[hybrid DFT (HSE06)] ScAgGa (Cmcm): density of states within about 0.4 eV of the Fermi energy = 0.488 states/eV per atom